Computed values

At the PBEsol on r2SCAN+rVV10 geometries level, SrTiO3 perovskite (Cm phase, (110) film biaxially strained by -0.5%, pseudocubic setting with a ≤ b) (remark: this method missed its lab check; its symmetry isn't settled) shows an a-axis high-frequency permittivity ε∞ of 6.30, a high-frequency dielectric constant along b of 6.30 and an ε^∞_cc of 6.31. At the DFT (PBEsol) level, the layered Ruddlesden-Popper perovskite Sr3Ti2O7 ((001) film at +3% biaxial strain, space group Cmc21, the ideal Ruddlesden-Popper cell's axes a ≤ b) (remark: the same calculation in PBEsol on the r2SCAN+rVV10 structure missed its lab check) shows an a-axis high-frequency permittivity ε∞ of 5.08, a high-frequency dielectric constant along b of 5.08 and an ε^∞_cc of 5.12. According to DFT-LDA, a (111) superlattice of perovskite SrTiO3 and LaScO3 (2 and 2 cation planes in turn, stress-free, space group P1, pseudocubic axes a ≤ b ≤ c) (remark: the same calculation in PBEsol on the r2SCAN+rVV10 structure missed its lab check) has an a-axis high-frequency permittivity ε∞ of 5.44, a high-frequency dielectric constant along b of 5.49 and an ε^∞_cc of 5.48. According to PBEsol on r2SCAN+rVV10 geometries, a perovskite cell of 8 SrTiO3 units with 4 of its strontium atoms replaced by calcium (single SQS, (110) film under +2% biaxial strain, space group P1, pseudocubic axes a ≤ b) (remark: this method missed its lab check; for one orientation of the dopants) has an a-axis high-frequency permittivity ε∞ of 5.97, a high-frequency dielectric constant along b of 5.47 and an ε^∞_cc of 5.80. At the DFT-LDA level, the layered Ruddlesden-Popper perovskite Sr4Ti3O10 ((001) film clamped to the lattice of SrMoO3, space group Aea2, the ideal Ruddlesden-Popper cell's axes a ≤ b) (remark: the same calculation in PBEsol on the r2SCAN+rVV10 structure missed its lab check) shows an a-axis high-frequency permittivity ε∞ of 5.54, a high-frequency dielectric constant along b of 5.54 and an ε^∞_cc of 5.50. At the DFT-LDA level, a rutile cell of 8 TiO2 formula units in which 1 Bi and 1 Ta occupy Ti sites (most stable ordering identified (Cm), optimized at zero stress, undistorted rutile axes labeled so that a ≤ b) (remark: the same calculation in PBEsol on the r2SCAN+rVV10 structure missed its lab check) shows an a-axis high-frequency permittivity ε∞ of 6.79, a high-frequency dielectric constant along b of 6.79 and an ε^∞_cc of 8.05. According to PBEsol on r2SCAN+rVV10 geometries, rutile-type TiO2 ((100) film at +3% biaxial strain, space group Pnn2, the ideal rutile cell's axes) (remark: this method missed its lab check) has an a-axis high-frequency permittivity ε∞ of 7.11, a high-frequency dielectric constant along b of 7.60 and an ε^∞_cc of 8.28. At the PBEsol on r2SCAN+rVV10 geometries level, Ga/Nb-substituted CaTiO3 in the perovskite structure (1 Ti-site Ga and 1 Ti-site Nb per 8 f.u.) (most favorable arrangement found, cell and ions relaxed, space group P1, referred to pseudo-cubic axes a ≤ b ≤ c) (remark: this method missed its lab check) shows an a-axis high-frequency permittivity ε∞ of 5.85, a high-frequency dielectric constant along b of 5.90 and an ε^∞_cc of 5.83. At the DFT-LDA level, a rutile-based superlattice of TiO2 and ZrO2 layered parallel to the (100) plane (1/3 cation-plane sequence, zero-stress P2 structure, undistorted rutile reference frame) (remark: the same calculation in PBEsol on the r2SCAN+rVV10 structure missed its lab check) shows an a-axis high-frequency permittivity ε∞ of 5.33, a high-frequency dielectric constant along b of 5.35 and an ε^∞_cc of 5.74. According to PBEsol on r2SCAN+rVV10 geometries, rutile-type TiO2 ((111) layer locked in plane to the MoO2 lattice, C2/c space group, parent rutile cell with b ≥ a) (remark: this method missed its lab check) has an a-axis high-frequency permittivity ε∞ of 6.41, a high-frequency dielectric constant along b of 6.41 and an ε^∞_cc of 8.20. According to DFT (PBEsol), anatase TiO2 with 7 Ge for Ti in 8 formula units (one quasi-random cell, stress-free, space group P-42m, the ideal anatase cell's axes a ≤ b) (remark: the same calculation in PBEsol on the r2SCAN+rVV10 structure missed its lab check) has an a-axis high-frequency permittivity ε∞ of 4.32, a high-frequency dielectric constant along b of 4.32 and an ε^∞_cc of 4.38. According to DFT-LDA, Al-doped rutile TiO2 with 2 Al replacing Ti and 1 O vacancy per 16 formula units ((101) film with 50% of its lattice mismatch to SnO2 taken up as strain, most stable arrangement identified, space group P1, axes as in ideal rutile) (remark: the same calculation in PBEsol on the r2SCAN+rVV10 structure missed its lab check; the rutile cell can't hold a distortion that may lower it; for one orientation of the dopants) has an a-axis high-frequency permittivity ε∞ of 6.05, a high-frequency dielectric constant along b of 6.06 and an ε^∞_cc of 7.54.